First-principles data

Calculations on a (0001) slab of BaMgO₈Si₂Sr₂ [P3̄m1] (terminated by half a layer of BaO₂, with Si beneath, from the bulk band edges) with HSE yield an ionisation energy of 6.7 eV.
Calculations on the (101) surface of AgRh(SO4)2 [C2/m] (ending in O over 3 O, from the bulk band edges) with r²SCAN yield an ionisation energy of 7.1 eV.
With r²SCAN, we obtain for the (101) surface of Al2GeSe [I-42d] (ending in half a plane of Al over Se, from the bulk band edges) an ionisation energy of 5.1 eV.
Calculations on a (210) slab of rock-salt barium monotelluride (terminated by half a layer of BaTe, with BaTe beneath, from the bulk band edges) with HSE yield an ionisation energy of 4.8 eV. Measurements on BaTe (cubic, Fm-3m) find an ionisation energy of 4.8 eV (298 K, photoelectric threshold).
Calculations on the (31-1) surface of Ba2YAg5S6 [C2/m] (ending in S over Ag, from the bulk band edges) with r²SCAN yield an ionisation energy of 4.8 eV.
With HSE, we obtain for a (001) slab of AgIn₃P₂Te₂ [P4̄m2] (terminated by half a layer of Ag, with Te beneath, from the bulk band edges) an ionisation energy of 5.0 eV.
Calculations on a (101) slab of alpha-caesium bifluoride (terminated by half a layer of Cs, with F beneath, from the bulk band edges) with r²SCAN yield an ionisation energy of 7.2 eV.
With HSE, we obtain for the (210) surface of Al4SbAs3 [P-43m] (ending in Al over SbAs, from the bulk band edges) an ionisation energy of 5.3 eV.
With r²SCAN, we obtain for a (130) slab of PZT 20/80 [Cmm2] (O-terminated, with TiO beneath, from the bulk band edges) an ionisation energy of 5.5 eV.
With r²SCAN, we obtain for a (010) slab of alpha-sodium monouranate (NaO-terminated, with O beneath, from the bulk band edges) an ionisation energy of 5.2 eV.
Calculations on a (101) slab of CuInSTe [I2₁2₁2₁] (Cu-terminated, with Te beneath, from the bulk band edges) with HSE yield an ionisation energy of 5.2 eV.
With r²SCAN+rVV10, we obtain for a (101̄10) slab of Sb₂SnTe₄ [R3̄m] (Te-terminated, with Sb beneath, from the bulk band edges) an ionisation energy of 4.4 eV.
With HSE, we obtain for a (121̄) slab of ordered Ge₀.₁₈₇₅Si₀.₈₁₂₅ [P1] (GeSi₇-terminated, with Ge₂Si₆ beneath, from the bulk band edges) an ionisation energy of 5.2 eV.
With HSE, we obtain for a (112̄0) slab of BaO₄Sn₃ [P6̄2c] (Sn-terminated, with Sn and 2 O beneath, from the bulk band edges) an ionisation energy of 5.5 eV.
Calculations on a (010) slab of Cu₂Nb₈O₂₁ [C2/m] (terminated by half a layer of Cu, with 6 O beneath, from the bulk band edges) with r²SCAN yield an ionisation energy of 5.9 eV.
Calculations on a (001) slab of α-trizinc bis(orthophosphate) [C2/c] (ZnO-terminated, with O beneath, from the bulk band edges) with HSE yield an ionisation energy of 9.3 eV.
With HSE, we obtain for a (010) slab of ClO₃SeTm [Pnma] (O-terminated, with TmSeOCl beneath, from the bulk band edges) (remark: 4f levels left out) an ionisation energy of 8.5 eV.
With HSE, we obtain for a (102) slab of ordered Ga₀.₇₅Al₀.₂₅P [I4̄2m] (Ga₃AlP₄-terminated, with Ga₃AlP₄ beneath, from the bulk band edges) an ionisation energy of 5.9 eV.
With r²SCAN, we obtain for a (100) slab of Mg₄N₁₂OP₆ [I4̄3m] (terminated by half a layer of P, with Mg₂N₄ beneath, from the bulk band edges) an ionisation energy of 6.5 eV.
Calculations on a (101̄1) slab of B₆Ba₆O₁₈SrZr [R3̄] (BO-terminated, with SrO₂ beneath, from the bulk band edges) with HSE yield an ionisation energy of 7.0 eV.
With r²SCAN, we obtain for a (100) slab of NiSi₆₄ [P4̄3m] (terminated by 8 Si, with 8 Si, 8 Si, 8 Si, 8 Si, 8 Si and NiSi₈ beneath, from the bulk band edges) an ionisation energy of 5.5 eV.
Calculations on the (11-1) surface of MgCoP4O12 [C2/c] (ending in O over Mg, O, PO2, O, O, P2O (out of P2O2) and O, from the bulk band edges) with r²SCAN+U yield an ionisation energy of 8.0 eV.
With HSE, we obtain for a (201̄) slab of BCuSSe [Cc] (CuS-terminated, with B beneath, from the bulk band edges) an ionisation energy of 5.5 eV.
Calculations on a (111) slab of Mg₂N₃Ta [C2/m] (MgTaN₂-terminated, with N beneath, from the bulk band edges) with r²SCAN yield an ionisation energy of 4.3 eV.
Calculations on the (11-1) surface of SrP2 [P21/c] (ending in P over P, Sr and P, from the bulk band edges) with HSE yield an ionisation energy of 4.0 eV.